First-principles data

| Compound | System | Method | Remark | Result |
|---|---|---|---|---|
| gaseous Fe(iPr-amd) | name: (N,N'-diisopropylacetamidinato)iron | r²SCAN-D4//ωB97X-D3(BJ) | not checked against measurements; a ground state's spin is unsure | IE_v 5.95 eV; adiabatic ionisation potential (AIP) 5.65 eV; EA_vert 0.46 eV; adiabatic electron affinity EA_ad 0.55 eV |
| gaseous GeBr4 | name: germanium tetrabromide | ωB97M-V//ωB97X-D3(BJ) | - | IE_v 10.89 eV |
| gaseous SnCl2 | name: tin dichloride | B2GP-PLYP-D3(BJ)//ωB97X-D3(BJ) | not checked against measurements | IE_v 10.20 eV; adiabatic ionisation potential (AIP) 9.97 eV; EA_vert 1.32 eV; adiabatic electron affinity EA_ad 1.56 eV; vertical detachment energy (VDE) of the anion 1.69 eV |
| gaseous CuCp(C2Me2) | name: (2-butyne)(cyclopentadienyl)copper | PBE0-D3(BJ)//ωB97X-D3(BJ) | not checked against measurements | IE_v 6.90 eV; adiabatic ionisation potential (AIP) 6.82 eV |
| gaseous P(NMe2)3 | name: tris(dimethylamino)phosphine | r²SCAN-D4//ωB97X-D3(BJ) | not checked against measurements | IE_v 7.12 eV; adiabatic ionisation potential (AIP) 6.43 eV |
| gaseous V(SH)4 | name: tetrakis(sulfanyl)vanadium | ωB97M-V//ωB97X-D3(BJ) | not checked against measurements; unsure, as CCSD(T) disagrees | IE_v 8.73 eV; adiabatic ionisation potential (AIP) 8.41 eV; EA_vert 2.69 eV; adiabatic electron affinity EA_ad 3.22 eV; vertical detachment energy (VDE) of the anion 3.64 eV |
| gaseous NiMe2 | name: dimethylnickel | PBE0-D3(BJ)//ωB97X-D3(BJ) | not checked against measurements; a ground state's spin is unsure | IE_v 8.57 eV; adiabatic ionisation potential (AIP) 7.61 eV; adiabatic electron affinity EA_ad 1.47 eV |
| gaseous Zr(vinyl)Cl3 | name: trichloro(vinyl)zirconium | PBE0-D3(BJ)//ωB97X-D3(BJ) | not checked against measurements | IE_v 10.30 eV; adiabatic ionisation potential (AIP) 9.26 eV; EA_vert 0.75 eV; adiabatic electron affinity EA_ad 1.36 eV; vertical detachment energy (VDE) of the anion 1.77 eV |
| gaseous BiPh2 | name: diphenylbismuth | B2GP-PLYP-D3(BJ)//ωB97X-D3(BJ) | not checked against measurements | IE_v 6.63 eV; adiabatic ionisation potential (AIP) 6.58 eV; EA_vert 1.37 eV; adiabatic electron affinity EA_ad 1.48 eV; vertical detachment energy (VDE) of the anion 1.46 eV |
| gaseous MnBr | name: manganese monobromide | ωB97M-V//ωB97X-D3(BJ) | not checked against measurements | IE_v 7.80 eV; adiabatic ionisation potential (AIP) 7.66 eV; EA_vert 1.53 eV; adiabatic electron affinity EA_ad 1.62 eV; vertical detachment energy (VDE) of the anion 1.74 eV |
| gaseous IrBr(CO) | name: bromo(carbonyl)iridium | B2GP-PLYP-D3(BJ)//ωB97X-D3(BJ) | not checked against measurements | IE_v 9.40 eV; adiabatic ionisation potential (AIP) 8.97 eV; EA_vert 3.33 eV; adiabatic electron affinity EA_ad 3.51 eV; vertical detachment energy (VDE) of the anion 3.58 eV |
| gaseous V(NEtMe)4 | name: tetrakis(ethylmethylamido)vanadium | PBE0-D3(BJ)//ωB97X-D3(BJ) | not checked against measurements | IE_v 6.52 eV; adiabatic ionisation potential (AIP) 5.75 eV; adiabatic electron affinity EA_ad 0.52 eV; vertical detachment energy (VDE) of the anion 1.01 eV |